Simulation summary

[binary-encounter-Bethe (BEB) theory on Hartree-Fock orbitals with an ωB97M-V threshold] gaseous ZrCl2(NH2), name: amidodichlorozirconium (remark: not checked against measurements; Hartree-Fock's electronic state may differ from DFT's): electron-impact total ionization cross section (TICS) at 8 eV = 0.102 Å², electron-impact total ionization cross section (TICS) at 10 eV = 0.395 Å², electron-impact total ionization cross section (TICS) at 12 eV = 0.685 Å², electron-impact total ionization cross section (TICS) at 15 eV = 2.26 Å², electron-impact total ionization cross section (TICS) at 20 eV = 5.44 Å², electron-impact total ionization cross section (TICS) at 30 eV = 9.39 Å²
[r2SCAN+rVV10//rev-vdW-DF2] the reaction HCO* → CO* + H* on Ir(211) (remark: the same calculation in rev-vdW-DF2 missed its lab check; the saddle is mainly another motion than the bond's breaking): activation energy (Ea) relative to the adsorbed reactant state = 0.57 eV
[transition-state theory on r2SCAN+rVV10] α-cristobalite SiO2(101) at a coverage of 4.9 Cl nm⁻², reaction Cl* + SiMe3(NMe2) → NMe2* + SiMe3Cl (SiMe3(NMe2) = (dimethylamino)trimethylsilane), 1.63 nm² cell, gas at 10 Pa (remark: this method missed its lab check on sticking probabilities): activation energy of the reaction from the adsorbed state, from the local Arrhenius slope at 250 °C = 1.65 eV, log₁₀ of the Arrhenius prefactor for the surface reaction starting from the adsorbed state, in s⁻¹, at 250 °C = 9.2, common logarithm of the forward reaction rate coefficient (per second, from the adsorbed state) at 250 °C = -6.7, log10(k_−1/s⁻¹) for the reverse step at 250 °C = -7.9, log10 of the fraction of impinging molecules that react at 250 °C = -20.4
[ωB97M(2)//PBE0-D3(BJ)] gas-phase reaction Ag(hfac)(NCMe) → Ag(hfac) + MeCN, NCMe: acetonitrile, hfac: hexafluoroacetylacetonato (remark: not checked against measurements): bond dissociation enthalpy (BDE) at 298 K = 99.7 kJ/mol
[LAK on r2SCAN geometries] amorphous mixed oxide of indium, gallium and zinc in the atomic proportions 1:2:1, Zn atom (bonded to 4 O; 3.23 Å from the defect) at an O vacancy holding one H (charge +1; as H on metal; the missing O was bonded to 3 Ga; nearest metals Ga at 1.7 Å, Ga at 2.7 Å, Zn at 3.2 Å, Ga at 3.3 Å and Zn at 3.5 Å) (remark: such values missed their lab check; a learned potential made the glass): ⁶⁷Zn C_Q = 25.5 MHz
[HSE06 + Boltzmann transport with a constant relaxation time] YIrSi (Pnma), r2SCAN structure, axes b < a < c (remark: the same calculation in r2SCAN missed its lab check on Hall coefficients for a constant mean free path; the mean Hall coefficient's sign depends on the scattering that is assumed): ordinary low-field Hall coefficient RH for B ∥ a at 295 K (negative for electrons) = 4.49 ×10⁻¹⁰ m³/C, weak-field ordinary Hall coefficient at 295 K with the magnetic field along the b axis = 4.72 ×10⁻¹⁰ m³/C, 295 K low-field ordinary Hall coefficient (B along c, electrons negative, holes positive) = -5.08 ×10⁻¹⁰ m³/C, ordinary Hall coefficient R0 in the weak-field limit at 295 K, averaged over directions (negative for electron-like carriers) = 1.38 ×10⁻¹⁰ m³/C
[r2SCAN] wurtzite AlN with Zn on 8.33% of the cation sites and Si on 8.33% of the cation sites, (0001) film at +1% biaxial strain, one quasi-random Al40Zn4Si4N48 cell, single domain (remark: not checked against measurements): C11 = 376 GPa, C12 = 121 GPa, C13 = 103 GPa, C33 = 352 GPa, C44 = 120 GPa
[RPBE] interfacial P in the Cu(111)/Si3N4(0001) coincidence interface (beta polymorph of Si3N4), one solute atom per 0.50 nm², matched at 9:1 surface cells, rotated by 0°, Si3N4 strained by -0.3% and -0.3% (remark: the same calculation in r2SCAN missed its lab check; an idealized interface, with no sites tried inside the Si3N4; the conductor would break within itself first; the fracture surfaces are metastable; includes a transfer of charge that parted faces wouldn't have): Δ(2γ_int) per solute atom in the Rice-Wang model, solute on the Si3N4 fracture surface (negative = embrittling) = 0.29 eV
[r2SCAN+rVV10] aminated monoclinic HfO2(001) with 3.8 nm⁻² of bridging NH2 and 3.8 nm⁻² of bridging OH, etch step *Hf + *NH2 + HBr(g) → *Hf-Br + NH3(g) (HBr turning NH2 into NH3), 1.06 nm² cell (remark: not checked against measurements; the surface is metastable, as it has a lower form): E_rxn, isolated reactants to isolated products = -0.26 eV, energy of the separated products relative to the separated reactants, at the most favourable site found = -0.53 eV, reaction energy from the separated reactants to the adsorbed products, before desorption = -1.50 eV
[a collision-limit estimate on r2SCAN-D4//PBE0-D3(BJ)] gas-phase reaction TaBr → Ta + Br (remark: not checked against measurements; spin-orbit coupling is treated only roughly; a ground state's spin is unsure): upper bound on log10(k∞/s⁻¹) at 200 °C = -26.5, upper bound on log10(k∞/s⁻¹) at 300 °C = -19.3, upper bound on log10(k∞/s⁻¹) at 400 °C = -14.3
[r2SCAN + T-matrix and Boltzmann transport] cubic BP, Si replacing B, charge +1, no free-carrier scattering, 1e20 defects/cm³ (remark: this method missed its lab check on dopants that give free carriers): lattice thermal conductivity (T = 300 K, boundary mean free path Λb = 20 nm) = 28.9 W m-1 K-1, lattice thermal conductivity (T = 300 K, boundary mean free path Λb = 100 nm) = 71.9 W m-1 K-1, lattice thermal conductivity (T = 300 K, boundary mean free path Λb = 1000 nm) = 157 W m-1 K-1
[r2SCAN+rVV10] one Zr adatom on free-standing graphene with a V2(H)4 divacancy, i.e. one H bonded to each of the 4 rim atoms (remark: not checked against measurements; leaving the opening costs more): permeation barrier across the sheet, referenced to the landing site = 1.28 eV